First-principles data

Within LAK on r2SCAN geometries, InAlP<sub>2</sub> in the P-4m2 structure with 12.5% Mg occupancy of the Al sublattice (1.4×10²¹ cm⁻³) (non-SOC calculation, ordered alloy host at its undoped r2SCAN lattice constants, periodic neutral impurity array) (remark: the same calculation in HSE06 missed its lab check) is found to have a theoretical doping-induced change in the separation of the host-like conduction and valence band edges of 0.016 eV.
Si<sub>3</sub>Ge (P-4m2 phase) in which phosphorus substitutes for 1.04% of the silicon (3.8×10²⁰ P atoms per cubic centimeter) (ordered alloy, neutral-dopant supercell, site adjacent to 4 Si atoms, cell held at the pristine r2SCAN lattice, -42m point symmetry at the site, spin-orbit coupling omitted) was studied in TASK on r2SCAN geometries (remark: the same calculation in HSE06 missed its lab check; another form is close in energy, and other methods may prefer it), where its theoretical doping-induced change in the separation of the host-like conduction and valence band edges equals -0.011 eV.
Si3Ge (P-4m2) with Tl on 2.08% of the Si sites (7.5×10²⁰ cm⁻³) (ordered alloy, periodic array of neutral dopants, site beside 2 Si and 2 Ge, at the undoped r2SCAN lattice, site symmetry mm2, no spin-orbit coupling) was studied in r2SCAN (remark: the same calculation in HSE06 missed its lab check; another form is close in energy, and other methods may prefer it), where its theoretical doping-induced change in the separation of the host-like conduction and valence band edges equals -0.135 eV.
Within LAK on r2SCAN geometries, CdTe (F-43m) with Al on 3.12% of the Cd sites (4.5×10²⁰ cm⁻³) (periodic array of neutral dopants, at the undoped r2SCAN+rVV10 lattice, no spin-orbit coupling) (remark: the same calculation in HSE06 missed its lab check) is found to have a theoretical doping-induced change in the separation of the host-like conduction and valence band edges of -0.023 eV.
Al-site-doped AlP (F-43m) with 7.6×10²⁰ Ge atoms per cm³ (3.12% of that sublattice) (neutral dopants on a regular lattice, r2SCAN cell of the dopant-free crystal, SOC off) was studied in TASK on r2SCAN geometries (remark: the same calculation in HSE06 missed its lab check; dopant states pin the Fermi level, so the carrier count is an estimate), where its theoretical doping-induced change in the separation of the host-like conduction and valence band edges equals -0.019 eV.
AlAs (F-43m) with O on 1.56% of the As sites (3.4×10²⁰ cm⁻³) (periodic array of neutral dopants, at the undoped r2SCAN lattice, site symmetry 3m, no spin-orbit coupling) was studied in TASK on r2SCAN geometries (remark: not checked against measurements; other states lie between the host-like edges), where its theoretical doping-induced change in the separation of the host-like conduction and valence band edges equals 0.045 eV.
Within LAK on r2SCAN geometries, rutile GeO<sub>2</sub> (P42/mnm) doped with W on 2.08% of the Ge sites (7.5×10²⁰ cm⁻³) (periodic neutral doping, host r2SCAN lattice, site symmetry 2/m 2/m 2/m, without spin-orbit coupling) (remark: the same calculation in HSE06 missed its lab check; another form is close in energy, and other methods may prefer it; other states lie between the host-like edges) is found to have a theoretical doping-induced change in the separation of the host-like conduction and valence band edges of 0.100 eV.
cubic BN (F-43m) doped with Si on 3.12% of the B sites (2.7×10²¹ cm⁻³) (neutral dopants on a regular lattice, r2SCAN cell of the dopant-free crystal, SOC off) was studied in TASK on r2SCAN geometries (remark: the same calculation in HSE06 missed its lab check), where its theoretical doping-induced change in the separation of the host-like conduction and valence band edges equals -0.223 eV.
GaP (F-43m) with Sc on 3.12% of the Ga sites (7.7×10²⁰ cm⁻³) (periodic array of neutral dopants, at the undoped r2SCAN lattice, no spin-orbit coupling) was studied in r2SCAN (remark: the same calculation in HSE06 missed its lab check), where its theoretical doping-induced change in the separation of the host-like conduction and valence band edges equals -0.062 eV.
Si<sub>3</sub>Ge (space group P-4m2) in which S replaces 2.08% of the Si atoms (7.5×10²⁰ cm⁻³) (ordered alloy host, neutral dopants in a periodic supercell, site with 2 Si and 2 Ge neighbors, lattice fixed at undoped r2SCAN values, C<sub>2v</sub> site, without spin-orbit coupling) was studied in TASK on r2SCAN geometries (remark: not checked against measurements; another form is close in energy, and other methods may prefer it; its carriers are neither clearly free nor bound), where its theoretical doping-induced change in the separation of the host-like conduction and valence band edges equals 0.024 eV.
Al-site-doped AlP (F-43m) with 7.6×10²⁰ Mg atoms per cm³ (3.12% of that sublattice) (neutral dopants on a regular lattice, r2SCAN cell of the dopant-free crystal, SOC off) was studied in LAK on r2SCAN geometries (remark: the same calculation in HSE06 missed its lab check), where its theoretical doping-induced change in the separation of the host-like conduction and valence band edges equals -0.041 eV.
the P63mc phase of ZnO incorporating 2.6×10²¹ Hf atoms per cm³ in place of 6.25% of its Zn atoms (regular array of uncharged dopant atoms, r2SCAN-optimized cell of the undoped host, site point group 3m, spin-orbit effects omitted) was studied in LAK on r2SCAN geometries (remark: the same calculation in HSE06 missed its lab check; another form is close in energy, and other methods may prefer it), where its theoretical doping-induced change in the separation of the host-like conduction and valence band edges equals -0.151 eV.
Within TASK on r2SCAN geometries, Ti-substituted 4H-SiC (P63mc, 6.25% of Si atoms replaced, dopant density 3.0×10²¹ cm⁻³) (neutral dopant in a periodic supercell, quasi-cubic site with 4 C neighbors, undoped r2SCAN lattice parameters, 3m site symmetry, without SOC) (remark: the same calculation in HSE06 missed its lab check; another form is close in energy, and other methods may prefer it; other states lie between the host-like edges) is found to have a theoretical doping-induced change in the separation of the host-like conduction and valence band edges of 0.073 eV.
Within TASK on r2SCAN geometries, β-Ga2O3 (C2/m) with B on 1.67% of the Ga sites (6.3×10²⁰ cm⁻³) (periodic array of neutral dopants, site beside 4 O, at the undoped r2SCAN lattice, site symmetry m, no spin-orbit coupling) (remark: the same calculation in HSE06 missed its lab check; another form is close in energy, and other methods may prefer it; other states lie between the host-like edges) is found to have a theoretical doping-induced change in the separation of the host-like conduction and valence band edges of 0.017 eV.
InAlP<sub>2</sub> (space group P-4m2) in which Si replaces 6.25% of the In atoms (6.8×10²⁰ cm⁻³) (non-SOC calculation, ordered alloy host at its undoped r2SCAN lattice constants, periodic neutral impurity array) was studied in HSE06 on r2SCAN geometries (remark: this method missed its lab check), where its theoretical doping-induced change in the separation of the host-like conduction and valence band edges equals -0.046 eV.
Si<sub>3</sub>Ge (space group P-4m2) in which Sb replaces 1.04% of the Si atoms (3.8×10²⁰ cm⁻³) (ordered alloy host, neutral dopants in a periodic supercell, site with 2 Si and 2 Ge neighbors, lattice fixed at undoped r2SCAN values, C<sub>2v</sub> site, without spin-orbit coupling) was studied in HSE06 on r2SCAN geometries (remark: this method missed its lab check; another form is close in energy, and other methods may prefer it), where its theoretical doping-induced change in the separation of the host-like conduction and valence band edges equals -0.034 eV.